Calculated properties

[r²SCAN+rVV10] C12H14Cl2O5S (P-1): effective electron mass in the a direction = 1.2 m₀, electron mass 15° off the c-axis = 39 m₀
[r²SCAN+U] KFeC2O6 (R-3): m_e* in the ab plane = 5.4 m₀
[r²SCAN+rVV10] C8H9CuN5O3S (P-1): electron effective mass along an axis tilted 2 degrees from [1−10] = 9.2 m₀
[r²SCAN+rVV10] InMgLaSe3 (Cmcm): effective electron mass in the a direction = 0.39 m₀, electron effective mass along c = 1.0 m₀, effective electron mass in the b direction = 1.5 m₀